1. Nb1 Ta1 (Pm-3m, cubic): anisotropic Eliashberg theory in PBEsol, with spin-orbit coupling Tc within anisotropic Migdal-Eliashberg theory (SOC included) 10.9 K
2. Ge2 Ir2 Th1 (P4/nmm, tetragonal): anisotropic Eliashberg theory in PBEsol, with spin-orbit coupling Tc within anisotropic Migdal-Eliashberg theory (SOC included) 1.4 K
3. In1 Li2 Tl1 (Fm-3m, cubic): anisotropic Eliashberg theory in PBEsol, with spin-orbit coupling Tc within anisotropic Migdal-Eliashberg theory (SOC included) 2.7 K
4. Li3 Mg1 Pb4 (Im-3m, cubic): anisotropic Eliashberg theory in PBEsol, with spin-orbit coupling Tc within anisotropic Migdal-Eliashberg theory (SOC included) 4.0 K